Calculated properties

the reaction O2* → 2 O* on Ru(0001) precovered with 2.9 tmm per nm², 1.02 nm² cell, tmm: trimethylenemethane by harmonic transition-state theory on r2SCAN+rVV10//rev-vdW-DF2 (remark: the same calculation in rev-vdW-DF2 missed its lab check on clean surfaces' barriers; no saddle, as the path falls straight to the products) → log10 of the backward rate constant in s⁻¹ (300 °C, per site at unit coverages) -19.3
SiH(ads) → H(ads) + Si(ads) on Mo(110) with 14.3 Si atoms per nm² preadsorbed, lateral cell area: 1.12 nm² by harmonic transition-state theory on optB88-vdW//rev-vdW-DF2 (remark: the same calculation in rev-vdW-DF2 missed its lab check on clean surfaces' barriers; the surface itself rearranges; the layer rearranges into a higher form than its reference, and a lower one may exist) → log10 of the backward rate constant in s⁻¹ (300 °C, per site at unit coverages) 7.8
reaction Ti(N(CH3)2)4* → Ti(N(CH3)2)3* + N(CH3)2* on Si-terminated C54-TiSi2(111) precovered with 8.8 Si per nm², lateral cell area: 1.82 nm² by harmonic transition-state theory on optB88-vdW//rev-vdW-DF2 (remark: the same calculation in rev-vdW-DF2 missed its lab check on clean surfaces' barriers; the surface itself rearranges; the barrier may be far too high, as the path may not begin at the reactant's lowest pose; the search may have missed a lower arrangement of the layer; DFT didn't follow the whole path) → log10 of the backward rate constant in s⁻¹ (300 °C, per site at unit coverages) 4.6
elementary step H2* → 2H* on Ir(111) in the presence of 3.1 acac* per nm², 1.61 nm² cell, acac: acetylacetonate by harmonic transition-state theory on RPBE//rev-vdW-DF2 (remark: the layer rearranges into a lower form than its reference; the layer has a lower arrangement that the search missed; the search may have missed a lower arrangement of the layer; no saddle, as the path falls straight to the products) → log10 of the backward rate constant in s⁻¹ (300 °C, per site at unit coverages) 8.9
dissociation step *CH3CH(CH3)NCCHNC(C)CH3 → *CH3CH(CH3)NCCHN + *CH3CC on the (110) facet of CoAl terminated by both Al and Co by harmonic transition-state theory on r2SCAN+rVV10//rev-vdW-DF2 (remark: the same calculation in rev-vdW-DF2 missed its lab check on barriers; the energy of spin polarization is rev-vdW-DF2's; the program warned about an electronic state; the slab's lower magnetic state isn't used) → log10 of the backward rate constant in s⁻¹ (300 °C, per site at unit coverages) 3.9
surface decomposition of CH2C(CH2)NH2* to CH2C(CH2)NH* + H* on the Al termination of θ-CuAl2(001) by harmonic transition-state theory on r2SCAN+rVV10//rev-vdW-DF2 (remark: the same calculation in rev-vdW-DF2 missed its lab check on barriers; the surface itself rearranges) → log10 of the backward rate constant in s⁻¹ (300 °C, per site at unit coverages) -2.1
elementary step cyclo-C5* → CCCCC* on the Rh(211) surface, ring-C5: a ring of bare carbon atoms by harmonic transition-state theory on rev-vdW-DF2 (remark: this method missed its lab check on barriers) → log10 of the backward rate constant in s⁻¹ (300 °C) -4.0
elementary step COH(ads) → OH(ads) + C(ads) on tetragonal MoSi2(112) with Si termination by harmonic transition-state theory on RPBE//rev-vdW-DF2 (remark: the surface itself rearranges) → log10 of the backward rate constant in s⁻¹ (300 °C, per site at unit coverages) -6.3
elementary step Mo(NH2)Br* → Mo(NH)Br* + H* on β-Mo2N(001) (Mo/N termination) by harmonic transition-state theory on rev-vdW-DF2 (remark: this method missed its lab check on barriers) → log10 of the backward rate constant in s⁻¹ (300 °C, per site at unit coverages) 1.8
dissociation of adsorbed Al(C2H5)2(acac) into adsorbed Al(C2H5)2 and adsorbed acac on Al/Ir-terminated IrAl(110), acac: acetylacetonate by harmonic transition-state theory on RPBE//rev-vdW-DF2 (remark: the barrier may be far too high, as the path may not begin at the reactant's lowest pose) → log10 of the backward rate constant in s⁻¹ (300 °C, per site at unit coverages) 9.7, log10 of the reaction probability per collision from the gas (300 °C) -18.0